Simulation summary

When A-type lutetia is calculated with HSE, the calculated band gap is 5.6 eV. As measured, Lu2O3 (cubic, Ia-3) has a band gap of 5.8 eV.

When orthorhombic TiVB2 (Pmc21, orthorhombic) (2 + 2 superlattice) is calculated with r²SCAN, the calculated band gap is 0.0 eV.

We ran MS1 on a two-dimensional crystal of silicon disulfide (SiS2) (two layers, turned 180°, S over S) and found that its calculated band gap is 2.0 eV.

When trigonal Fe2In (P-3m1, trigonal) is calculated with r²SCAN, the calculated band gap is 0.0 eV.

When tetragonal PtMn2Ni2 (P4/m, tetragonal) (1 + 1 superlattice) is calculated with PBEsol+DMFT, the calculated band gap is 0.0 eV.

We ran vdW-DF on trigonal HfRh2As2 (P-3m1, trigonal) and found that its calculated band gap is 0.0 eV.

We ran HSE on orthorhombic TaTiSi4 (F222, orthorhombic) (1 + 1 superlattice) and found that its calculated band gap is 0.0 eV.

We ran HSE on orthorhombic MgIrRuCoC (Pmm2, orthorhombic) (4 + 4 superlattice) and found that its calculated band gap is 0.0 eV.

We ran HSE on Cs2Al2BiAsH2 (P3m1) (1 + 1 superlattice) and found that its calculated band gap is 0.6 eV.

When VSe2 (P-3m1) is calculated with sX-LDA, the calculated band gap is 0.0 eV.

When tetragonal LiCuAl2Se2S2 (P-4, tetragonal) (2 + 2 superlattice) is calculated with HSE, the calculated band gap is 3.4 eV.

When orthorhombic Nb2Al3Pt3 (Pmmm, orthorhombic) (1 + 1 superlattice) is calculated with LDA, the calculated band gap is 0.0 eV.